Calculated properties

When a Sn dopant on an Al site (site 1 of 2) in Al₄AsSb₃ in I4̄2m (1 in 16) is calculated with HSE06, the energy of substitution is 1.51 eV.